Simulation summary

r²SCAN+rVV10 predicts that a freestanding (112)-oriented tetragonal Hf0.5Zr0.5O2 (P42/nmc) thin film with a thickness of 8 cation layers (top and bottom each with 3 NH instead of O per 37 Å² cell, alternating atomic layers of Hf and Zr, (hkl) in the 3.6 × 3.6 × 5.2 Å setting) (remark: not checked against measurements; it may have no barrier to the lower form; only metastable) has a surface energy (mean of both faces, relative to the crystal and free NH3 and H2O at 0 K) of 3.09 J m-2, an energy with respect to the bulk monoclinic (P21/c) phase and isolated NH3 and H2O molecules at 0 K of 979.5 meV per cation and an energy relative to the most stable structure found for this film of 10 meV per cation.